Computed values

- gas-phase DEA channel BCl2(NiPr2) + e⁻ → BCl2⁻ + NiPr2: PBE0-D3(BJ)//ωB97X-D3(BJ) (remark: not checked against measurements) thermochemical threshold energy at 0 K 3.88 eV
- gas-phase dissociative ionization e⁻ + FeCpEt(CO)2 → FeEt(CO)2 + Cp⁺ + 2 e⁻: r²SCAN-D4//ωB97X-D3(BJ) (remark: not checked against measurements) thermochemical threshold energy at 0 K 11.40 eV
- gas-phase dissociative ionization e⁻ + Ta(CH2SiMe3)Cl4 → Ta(CH2SiMe3)Cl3 + Cl⁺ + 2 e⁻: B2GP-PLYP-D3(BJ)//ωB97X-D3(BJ) (remark: not checked against measurements) thermochemical threshold energy at 0 K 16.91 eV
- gas-phase ion-pair formation e⁻ + W(CO)5(PMe3) → W(CO)5⁻ + PMe3⁺ + e⁻: r²SCAN-D4//ωB97X-D3(BJ) (remark: not checked against measurements) thermochemical threshold energy at 0 K 7.42 eV